When a Zn atom (with a share of the trapped electrons; neighbours O at 1.87 and 2.07 Å; H at 2.20 Å; nearest metal Ga at 2.32 Å; 1.87 Å from the defect) at an O vacancy holding one H (charge -1; as H on metal; the missing O was bonded to 1 Ga and 2 Zn; nearest metals Zn at 1.9 Å, Ga at 2.0 Å, Zn at 2.1 Å, Ga at 2.6 Å and Zn at 2.9 Å) in InGaZnO$_4$ in the amorphous state is calculated with r²SCAN (remark: such values missed their lab check; a learned potential made the glass; metals trap two of the electrons, and in HSE06 such forms are almost never as stable as charge +1; includes a lasting rearrangement of the glass; the sign means little, as η is near 1), the quadrupole coupling C_Q of ⁶⁷Zn is -43.5 MHz and the field-gradient asymmetry η is 0.98.